DFT results

formula	symmetry	case	measured	theory	result
NbAg2	P6/mmm	at 12 GPa	-	rSCAN	electronic DOS in a window of about ±0.2 eV centered on the Fermi energy 0.268 states/eV per atom; ⟨vF⟩ 5.796 10⁵ m/s
C40 TaGe2	P6422	-	-	HSE06	electronic DOS in a window of about ±0.2 eV centered on the Fermi energy 0.305 states/eV per atom
MnAu4	I4/m	-	ordered moment 4.15 μB (for Mn)	r2SCAN+rVV10	electronic DOS in a window of about ±0.2 eV centered on the Fermi energy 0.284 states/eV per atom; spin polarization around the Fermi energy -5.36 %; maximum site-projected spin moment 4.330 Bohr magnetons
Ag3Pd	I4/mmm	on the lattice of Ag3Cu	-	HSE06	electronic DOS in a window of about ±0.2 eV centered on the Fermi energy 0.227 states/eV per atom; ⟨vF⟩ 12.77 10⁵ m/s
Sc2GeS	R-3m	-	-	SCAN	electronic DOS in a window of about ±0.2 eV centered on the Fermi energy 0.260 states/eV per atom; ⟨vF⟩ 4.931 10⁵ m/s
ScCu4In	F-43m	-	-	OFR2	electronic DOS in a window of about ±0.2 eV centered on the Fermi energy 0.106 states/eV per atom
V5W3	Cmmm	-	-	AM05	electronic DOS in a window of about ±0.2 eV centered on the Fermi energy 1.092 states/eV per atom
Ta2Si	I4/mcm	-2.4% biaxial strain in the (110) plane	-	optB86b-vdW	electronic DOS in a window of about ±0.2 eV centered on the Fermi energy 0.537 states/eV per atom